DFT results

formula, space group, system, method, remark, result
beta-Ga2O3, C2/m, "As on Ga's site, on the Ga site with 4 O neighbours at a mean 1.84 Å, net spin 0 μB at charge +2 and 1 μB at charge +1", hybrid DFT (HSE06), one charge is never the lowest (negative U), transition level above valence band (+2/+1) 3.62 eV; transition level below conduction band (+2/+1) 0.59 eV
cubic RhAl (rhodium aluminide), "Pm-3m, #221", "Mo diffusing by the vacancy mechanism, Rh-site species + V_Rh pair, chemical-potential range cut off by elemental precipitation or spontaneous vacancies, stability against other compounds not imposed", PBEsol on r²SCAN geometries, the same calculation in r2SCAN missed its lab check; diffusion in real samples may be far faster, activation energy of diffusion with equilibrium vacancies (Rh-rich) 5.44 eV; activation energy of diffusion with equilibrium vacancies (Al-rich) 3.51 eV
AlN (aluminum nitride), -, "Be incorporated on the Al sublattice neighboring Si incorporated on the Al sublattice, charge 0, C1 symmetry, local vibrational mode: the 2nd highest of 2, mostly of atoms other than the defect's Si and Be, in a phonon gap", HSE06 at r²SCAN's lattice, "its lab check passed, but had no case like this", harmonic wavenumber 591 cm-1
"gallium zinc oxide (amorphous, 1 Ga per 5 Zn)", -, "14 O atoms (those within 4 Å of the defect) at an O vacancy holding one H (charge -1; as H on metal; the missing O was bonded to 4 Zn; nearest metals Zn at 1.6 Å, Zn at 1.7 Å, Zn at 1.7 Å, Zn at 2.2 Å and Zn at 3.5 Å)", DFT (r2SCAN), "not checked against measurements; a learned potential made the glass; metals trap two of the electrons, and in HSE06 such forms are almost never as stable as charge +1; without the cell's charged background, about 0.2 eV higher per unit of positive charge", mean initial-state O 1s binding-energy shift (relative to the same atoms without the defect) -0.13 eV
"decomposition CHCHCHCHCHCCHCH* → CHCHCHCHCCHCH* + CH* on CuAl(001) in its η2 phase (Al/Cu-terminated, axes b < c < a)", -, -, rev-vdW-DF2, not checked against measurements, reaction energy (each species adsorbed separately) 0.39 eV
the reaction SiIOC(CH3)(CHC(CH3)(O))* → acac* + SiI* on Sc/Si-terminated ScSi(010) (axes c < a < b), -, acac: acetylacetonate, optB88-vdW//rev-vdW-DF2, "the same calculation in rev-vdW-DF2 missed its lab check; close to its periodic image, so may depend on the cell's size; the path may rise further; the barrier may be far too high, as the path may not begin at the reactant's lowest pose; only an estimate, as no saddle converged; further bonds break past the saddle", activation barrier from the adsorbed reactant 0.89 eV
reaction Co(acac)3* → Co(CH3C(O)CHC(CH2)O)(acac)2* + H* on Co/Si-terminated CoSi(100) precovered with 1.9 N(CH3)2 per nm², -, "1.56 nm² cell, acac: acetylacetonate", r²SCAN+rVV10//rev-vdW-DF2, the same calculation in rev-vdW-DF2 missed its lab check on clean surfaces' barriers; the energy of spin polarization is rev-vdW-DF2's; any barrier to entering the layer is left out; the slab's lower magnetic state isn't used, energy of the transition state relative to the gas-phase reactant -0.85 eV
F diffusion in tetragonal WSi₂ from the subsurface toward the Si-terminated (112) facet, -, "4.8 F/nm² adlayer (4/cell), weakest-bound atom, 2.15–4.3 Å deep → subsurface ≤ 2.15 Å deep, most stable site of each range, rest on the surface", r²SCAN+rVV10 + harmonic transition-state theory on rescaled rev-vdW-DF2 geometries and vibrations, "not checked against measurements; metastable, as a structure with a displaced host atom lies lower", log10 of the rate constant in s⁻¹ (200 °C) 2.4; log10 of the rate constant in s⁻¹ (300 °C) 4.2; log10 of the rate constant in s⁻¹ (400 °C) 5.6